DFT results

Within PBEsol on rescaled r2SCAN geometries, the Si-Si pair (Si on Ru's site) in Ru (P63/mmc) (96-site supercell, 4.33 Å apart, on lattice sites 4.27 Å apart, sharing 3 host neighbours) (remark: the same calculation in r2SCAN missed its lab check on indium's pairs in Cu and Ag; the interaction reaches far, so further shells and periodic images may matter) is found to have a binding energy of the complex (positive if association is favoured) of -0.320 eV.